At the LDA level, YScGa2O6 (space group R3) shows a mean electron effective mass of 0.39 electron masses.